Computed values

formula & case & functional & work function [eV] \\
\hline
TaNbN2 & (10-10) film, about 10 Å thick, with C for the outermost N & DFT-PBE & 4.5 \\